First-principles data

monoclinic TiRhAu (space group C2/c, monoclinic)
functional: PBEsol
θD from elastic constants: 280.5 K

orthorhombic Ca2Y2AgAuTe6 (space group Amm2, orthorhombic), +2% biaxial strain parallel to (001), zero out-of-plane strain
functional: r2SCAN
theoretical direct band gap: 1.252 eV